| crystal | symmetry | theory | formation energy [eV/atom] |
|---|---|---|---|
| Zr9Mo4O3 | P63/mmc | r2SCAN | -1.18 |
| Sn2OF5 | C2/m | HSE06 | -2.35 |